Calculated properties

Calculations on substitutional Sc on the Si site at the Si-core vacancy-type Frank partial in SiC (#186) (4H polytype, b = 1/4[0001], ξ along ⟨11-20⟩, faulted (0001) plane, lowest-energy core among those searched, 12.3 Å line length per defect) with dielectric-dependent r²SCAN hybrid on r²SCAN geometries (remark: the same calculation in r2SCAN missed its lab check in Si; the clean core has a lower form, which was corrected for) yield an E_b to the dislocation (E_b > 0 attractive), E_F at midgap, q_core = 0, q_bulk = -1 of 2.37 eV.